formula, case, method, remark, TS I···Si distance (bond cleavage) [Å], "transition-state imaginary-mode wavenumber with immobile slab atoms, sign dropped [1/cm]", net charge on the adsorbate at the saddle point (Bader partitioning) [e], zero-point vibrational energy correction to the forward reaction barrier [eV]
surface step SiH₂I₂* → SiH₂I* + I* on the Si-terminated (011) facet of MnP-structured RhSi (axis convention b < a < c) at 12.6 Si/nm² precoverage, slab cell with a surface area of 1.58 nm², rev-vdW-DF2, the search may have missed a lower arrangement of the layer, 2.63, 83, -0.10, -0.03